| crystal | symmetry | system | functional | remark | result |
|---|---|---|---|---|---|
| a-In-Ga-O (cation ratio In:Ga = 1:1) | - | O atom (of a hydroxyl; neighbours Ga at 1.87 Å (which has 4 O), In at 2.16 Å (5 O); H at 0.996 Å; 1.0 Å from the defect) at interstitial H (charge +1; as a hydroxyl; nearest metals Ga at 2.3 Å, Ga at 2.5 Å, In at 2.7 Å, In at 2.8 Å and Ga at 3.3 Å) | HSE06 ΔSCF on r2SCAN geometries | a learned potential made the glass; includes a lasting rearrangement of the glass; without the cell's charged background, about 0.2 eV higher per unit of positive charge | O 1s core-level shift (CLS) from the mean O binding energy in the pristine film 1.37 eV |
| monoclinic HfO2 | No. 14 | pair made of hafnium-site barium and an interstitial hydrogen atom (Ba_Hf–H_i), N↑ − N↓ equivalent to 0 μB at q = +1 and 1 μB at q = 0 | HSE06 + one-dimensional multiphonon theory | one charge is never the lowest (negative U); the host also self-traps holes; from an extrapolated curve; such values missed their lab check badly, and real capture can be far faster | direct nonradiative multiphonon hole capture cross section at room temperature, initial charge state 0 3.4e-18 cm²; direct nonradiative multiphonon hole capture cross section at T = 150 K, initial charge state 0 1.9e-19 cm²; direct nonradiative multiphonon hole capture cross section at T = 450 K, initial charge state 0 1.4e-17 cm²; hole trapping coefficient at room temperature via direct multiphonon emission, trap charge state 0 prior to capture 2.3e-11 cm³/s; thermal activation energy of σp near 300 K, hole capture by the defect in charge state 0 0.10 eV |
| gas-phase ligand exchange AlH(CH3CH(CH3)O)(CH3) + SiH4 → AlH2(CH3CH(CH3)O) + SiH3CH3 | - | - | PBE0-D3(BJ)//ωB97X-D3(BJ) | not checked against measurements | 298 K reaction enthalpy 6.3 kJ mol⁻¹ |
| amorphous InGaZnO4 (cooled at 270 K/ps) | - | O atom (neighbours Ga at 1.82 Å (which has 4 O), Ga at 1.88 Å (4 O), In at 2.28 Å (6 O); 2.59 Å from the defect) at an O vacancy (charge 0; the missing O was bonded to 2 In and 1 Ga; nearest metals In at 1.7 Å, In at 2.1 Å, Ga at 2.4 Å, Ga at 3.1 Å and Ga at 3.4 Å), 1 eV broadening, energy scale calibrated to ZnO's measured peak | r2SCAN with a full core hole | not checked against measurements; a learned potential made the glass; the structure isn't a minimum in HSE06 | oxygen K-edge photoabsorption cross section at peak 1 of 3 1.38 Mb; O K-edge absorption cross section at the 2nd of 3 peaks 0.64 Mb; σ_abs at the 3rd of 3 O K-edge peaks 0.35 Mb |
| amorphous In-Ga-Zn oxide (In:Ga:Zn = 3:2:1) | - | In atom (bonded to 5 O; to 6 O without the defect; 2.97 Å from the defect) at an O vacancy with two H 2.1 and 4.1 Å away (charge +2; as one H on metal and a hydroxyl; the missing O was bonded to 1 In and 2 Ga; the metals nearest to the vacant site are Ga at 2.4 Å, In at 2.5 Å, Ga at 2.6 Å, In at 3.2 Å and In at 3.3 Å) | LAK on r2SCAN geometries | such values missed their lab check, which had only other elements; a learned potential made the glass | ¹¹⁵In NMR quadrupolar coupling parameter C_Q 180 MHz |
| gaseous Zn(NH2)2 | - | name: diamidozinc | G0W0@ωB97X-D3(BJ)//ωB97X-D3(BJ) | not checked against measurements | ionization energy of occupied level 2, counted from the highest, degenerate levels grouped 12.5 eV; ionization energy of occupied level 3, counted from the highest, degenerate levels grouped 13.0 eV; ionization energy of occupied level 4, counted from the highest, degenerate levels grouped 15.5 eV; ionization energy of occupied level 5, counted from the highest, degenerate levels grouped 17.1 eV; ionization energy of occupied level 6, counted from the highest, degenerate levels grouped 17.3 eV; ionization energy of occupied level 7, counted from the highest, degenerate levels grouped 25.7 eV |
| reaction Ir(EtCp)(CO)2* → Ir(CO)2* + (EtCp)* on Ir(111) precovered with 1.9 (EtCp) per nm² | - | 1.61 nm² surface supercell | optB88-vdW//rev-vdW-DF2 | the same calculation in rev-vdW-DF2 missed its lab check on clean surfaces' barriers; the barrier may be too high, as the path starts above the reactants' lowest state | ETS relative to the gas-phase reactant -2.22 eV; ΔEa,app (covered − clean), with gas-phase reference states 0.92 eV |
| H_i near the interface between amorphous Al2O3 and β-Ga2O3(-201) | - | 0.2 Å into the β-Ga2O3 from interface 1, bonded to 1 O at charge +1, bonded to 3 Al at charge -1 | TASK | one site in one model; one charge is only metastable; includes a wider rearrangement of the stack; not converged with the cell's size; the same calculation in HSE06 missed its lab check | ε(+1/0) above the β-Ga2O3 valence band maximum 5.60 eV |
| fluorinated (-111) surface of monoclinic HfO2 with 18.3 F atoms per nm² | - | reaction Hf(C2H5)* + F* + Zn(C2H5)2(g) → Hf(C2H5)2* + ZnF(C2H5)(g) at a top Hf atom (originally bonded to 6 F; already out on the surface, 6.3 Å from its lattice site), 1.31 nm² supercell with the surface rebuilt | r2SCAN+rVV10 | not checked against measurements; the surface has many rebuilt forms, and lower ones may exist; the surface is metastable, as it has a lower form | ligand uptake energy (negative = exothermic) 1.20 eV |
| reaction Ru(CH2CHCH2)2(cod)* → Ru(cyclo[CCH2CH2CHCHCH2CH2CH])(CH2CHCH2)2* + H* on Ru(0001) precovered with 1.9 CH2CHCH2 per nm² | - | 1.59 nm² cell, cod: 1,5-cyclooctadiene | rev-vdW-DF2 | this method missed its lab check on clean surfaces' barriers; the barrier may be too high, as the path starts above the reactants' lowest state | activation energy (Ea) relative to the adsorbed reactant state 1.31 eV; ΔEa,app (covered − clean), with gas-phase reference states 0.79 eV |
| P on In's site near the interface of Al2O3 on In-terminated InP(001) | - | 0.9 Å into the InP from interface 1, the upper cation-terminated (001) face of InP against Al2O3, at a site bonded to 2 O + 2 P, Fermi level at the VBM of InP, against black P and tetragonal In | r2SCAN | one site in one model; not checked against measurements | formation energy, charge state +2 -0.83 eV |
| pristine (110) surface of rutile SnO2 | - | ordered monolayer of the carboxylic acid C12H24O2 (R-COOH → RCOO* + H*, R = undecyl, H* on a surface anion), 2.33 molecules/nm², 1 per cell | rev-vdW-DF2 | sensitive to the slab's thickness | count of tail torsion angles in the gauche state 0 per cell; number of adsorbate–surface bonds averaged over the molecules 2 per molecule; average distance from the adsorbate's O to the surface Sn atoms it is bonded to 2.17 Å |
| a-Ga-Zn-O (cation ratio Ga:Zn = 1:5) | - | O atom (bonded to 4 Zn; 2.84 Å from the defect) at interstitial H (charge -1; as H on metal; nearest metals Zn at 1.6 Å, Zn at 1.7 Å, Zn at 2.7 Å, Zn at 2.9 Å and Zn at 3.0 Å) | HSE06 on r2SCAN geometries | such values missed their lab check; a learned potential made the glass; usually not the lowest form at this charge; includes a lasting rearrangement of the glass | NQCC C_Q for ¹⁷O 3.10 MHz |
| GaN(0001) with a 3/4 ratio of F to top-layer Ga, after replacement of 2.9 N per nm² with 3 F per N | - | reaction N(surface) + 3/2 F2(g) → 3 F(surface) + 1/2 N2(g), surface unit cell of 1.05 nm² | rev-vdW-DF2//r2SCAN+rVV10 | not checked against measurements; a rebuilt layer, which a real surface needn't reach; the polar slab has an unscreened field | integral reaction energy at this coverage, averaged from zero coverage -9.68 eV |
| ZrN | Fm-3m | Br trapped at a vacancy of N | r2SCAN | not checked against measurements; the small cell strains the interstitial, raising its energy | log10 of the vacancy concentration per host atom required to trap 50% of the Br at 100 °C -79.0; log10 of the vacancy concentration per host atom required to trap 50% of the Br at 400 °C -43.5; log10 of the vacancy concentration per host atom required to trap 50% of the Br at 800 °C -27.1 |
| amorphous HfAl2O5 | - | one Ne atom, at one cell's bottleneck, in a ring of 4 Al, 1 Hf and 5 O atoms, centred 1.87 Å from the nearest atom of the undisturbed glass, closest contact Ne to O 2.19 Å | r2SCAN+rVV10 | not checked against measurements; a learned potential made the glass; the top is approximate, as no saddle converged | gas permeation barrier, taken as the maximum insertion energy along the easiest path through the glass with respect to the free gas 1.80 eV; diffusion barrier (highest point on the lowest-barrier path through the glass, relative to the lowest-energy site) 1.15 eV; ΔZPE (permeation barrier) 0.04 eV |
| Si | - | pair made of substitutional aluminum and substitutional tellurium (Al_Si–Te_Si), charge 0, spin 1/2, about C3v symmetry, nucleus: Si with 4 Si at 2.36 Å, 4.49 Å from the atom with the most spin, mean of 3 alike | HSE06 | the cell is far too small for this state | integrated spin magnetization in the atom's Voronoi volume 0.003 electrons; Ns↑ − Ns↓ in the atom's PAW sphere 0.002 electrons |
| O vacancy near the interface between amorphous HfO2 and monolayer WSe2, HfO2 on top | - | 5.2 Å from interface 1 in a-HfO2, coordinated by 4 Hf | HSE06+D3(BJ) | one site in one model; a metastable level; this method missed its lab check; includes rebonding | vertical transition level εv(+1 → 0) above the monolayer WSe2 valence band maximum 2.15 eV; Franck-Condon shift in the final state of the +1 → 0 charge transition 0.99 eV; vertical transition level εv(0 → +1) above the monolayer WSe2 valence band maximum 0.09 eV; Franck-Condon shift in the final state of the 0 → +1 charge transition 1.07 eV; total mass-weighted displacement, +1/0 9.0 amu^½ Å |
| bare (100) face of TiN | - | C atom (in C11H10Co2O5; bonded to 2 C and 2 Co) of the adsorbed product of the step CCTBA → CO* + C11H10Co2O5* (CCTBA dissociates at its Co-C bond), adsorption density 0.86 nm⁻² | r2SCAN ΔSCF on r2SCAN+rVV10 geometries | not checked against measurements; the product may have lower forms | initial-state part of the C 1s shift (relative to C bonded to 2 C and 2 Co in gaseous CCTBA, after adding the adsorbate-free surface's work function) -1.64 eV |
| O_i near the a-HfO2/a-In3GaZn2O8 interface | - | distance to interface 2 = 5.4 Å, in a-In3GaZn2O8, CN(O) = 2 at q = +2, CN(In) = 2 and CN(Zn) = 1 at q = -2 | TASK | one site in one model; one charge is only metastable; the glass itself may hold the carrier; its depth differs with its charge; the same calculation in HSE06 missed its lab check | defect level (+2/+1) above EV of a-In3GaZn2O8 -0.18 eV; defect level (+2/0) above EV of a-In3GaZn2O8 -0.29 eV; defect level (+1/0) above EV of a-In3GaZn2O8 -0.40 eV |
| α-Al2O3 | No. 167 | pair made of oxygen-site nitrogen and aluminum-site yttrium (N_O–Y_Al), minimum-energy configuration at every charge state | r2SCAN | the pair may not be bound; not checked against measurements | Ω_rel for q = -1 with EF at the valence-band maximum 16.6 Å^3; relaxation volume of the defect with charge -1, electron chemical potential at the CBM 8.6 Å^3; formation energy shift per percent of tensile biaxial (001) strain, q = -1, at EF = EV -605 meV/%; dE_f/dε for uniaxial stress ∥ [100] (ε > 0 in tension, q = -1, EF = E_VBM, min. over orientations) -221 meV/%; formation energy change per unit tensile strain under [100] uniaxial stress, highest value over orientations, q = -1, EF at the valence band maximum -204 meV/% |
| hexagonal Co | No. 194 | randomly placed interstitial N atoms, 12.0 defects per 100 lattice sites, initialized ferromagnetically | PBEsol | - | root-mean-square displacement of atoms from their ideal lattice positions 0.09 Å; maximum principal strain of any cell against the equal-volume ideal crystal, uncertainty up to 2 percentage points 0.4 %; mean number of cobalt neighbours around an interstitial 6 |
| zinc-blende GaAs | F-43m | Sn on As's site, charge 0, spin 1/2, about C1 symmetry, nucleus: Ga with 3 As at 2.43 to 2.45 Å and 1 Sn at 2.65 Å, 2.65 Å from the atom with the most spin | DD-PBE0 on HSE06 geometries | probably depends on the cell's size; sensitive to the k-mesh | integrated spin magnetization in the atom's Voronoi volume 0.111 electrons |
| an α-In2Se3-type monolayer of Al2S2Se (S-Al-Se-Al-S from the bottom) | - | relaxed from a polar start, fourfold metal below and sixfold above | r2SCAN+rVV10 | another form is lower than the polar one | lattice const. 3.610 Å |
| F-43m BAs host with sulfur incorporated at 1.56% of the arsenic lattice positions (5.7×10²⁰ cm⁻³) | - | host at its undoped r2SCAN lattice constants, with an ordered array of neutral impurities | r2SCAN | the same calculation in HSE06 missed its lab check | relative shift in the optical (conductivity) effective mass caused by the spin–orbit interaction (undoped host, rigid-band model, matched electron concentration) 0.0 % |
| a-Ga-Zn-O (cation ratio Ga:Zn = 1:2) | - | O atom (bonded to 1 Ga and 3 Zn; 3.94 Å from the defect) at an O vacancy (charge 0; the missing O was bonded to 1 Ga and 3 Zn; nearest metals Zn at 1.7 Å, Zn at 1.8 Å, Zn at 1.9 Å, Ga at 3.0 Å and Zn at 3.2 Å) | r2SCAN | not checked against measurements; a learned potential made the glass; includes a lasting rearrangement of the glass; with the core hole its sign may differ | O 1s binding energy shift without final-state effects, relative to the O average in the defect-free film 0.08 eV; initial-state O 1s core-level binding energy shift relative to the same atom in the defect-free structure -0.19 eV |
| adsorbate-free Pd(111) | - | O atom (in O2; bonded to O, and to 2 Pd of the surface) of reacted O3 (split into O2 (on Pd) and O (on Pd)), adsorption density 0.95 nm⁻² | RPBE ΔSCF on r2SCAN+rVV10 geometries | not checked against measurements; other products may be lower | core-level O 1s binding-energy shift (relative to O bonded to 2 O in gaseous O3, after adding the adsorbate-free surface's work function) -10.77 eV |
| Al2SiO5 on GaN(0001) | - | N atom (bonded to 1 Si at 1.89 Å and 3 Ga at 1.95 to 1.98 Å; bonded to the added Si; 1.6 Å into the GaN from the interface at the Ga face (0001) of GaN) at a Ga dangling bond (backed by three N) with Si in place of the Ga (charge 0; 0.7 Å into the GaN from the interface at the Ga face (0001) of GaN) in a stack | PBEsol ΔSCF on HSE06 geometries | atoms' shifts narrowly missed their lab check; one small model of the interface | N 1s XPS chemical shift relative to the average binding energy inside defect-free GaN 0.21 eV; initial-state contribution to the N 1s core-level shift relative to the mean line position inside defect-free GaN 0.22 eV; final-state contribution to the N 1s binding-energy shift relative to the mean line inside defect-free GaN -0.01 eV |
| gaseous GaCl2(NMe3) | - | name: dichloro(trimethylamine)gallium | G0W0@ωB97X-D3(BJ)//ωB97X-D3(BJ) | not checked against measurements | ionization energy of occupied level 25, counted from the highest, degenerate levels grouped 26.2 eV; ionization energy of occupied level 26, counted from the highest, degenerate levels grouped 30.2 eV |
| one additional Rh atom in an H-free amorphous SiOC network with 9% C | - | q = +1, midgap Fermi level, mean over the most stable site in each supercell | r2SCAN+rVV10 on r2SCAN geometries | not checked against measurements; the glass is a bond-switching model | solution energy relative to bulk Rh 3.21 eV; incorporation energy relative to an isolated Rh atom -2.58 eV |
| 4H-SiC | P63mc | Al on Si's site next to Mg on Si's site, 4H polytype, charge 0, spin 3/2, on the hexagonal site of Si and the quasi-cubic site of Si, about Cs symmetry, nucleus: C with 3 Si at 1.86 Å and 1 Mg at 2.13 Å, 3.42 Å from the atom with the most spin, mean of 2 alike | DD-PBE0 on HSE06 geometries | - | carbon-13 contact hyperfine coupling 10.8 MHz; anisotropic ¹³C HFC A_aniso (A∥ = A_iso + 2A_aniso) 12.8 MHz; integrated spin magnetization in the atom's Voronoi volume 0.413 electrons |
| vapor-phase conversion of NbHCl4 and SiH4 into NbH2Cl3 and SiH3Cl by exchange of ligands | - | - | ωB97X-D3(BJ) | - | entropy change of the reaction at 298 K and 1 bar 30.0 J/(mol K); ΔZPE_rxn -0.5 kJ mol⁻¹ |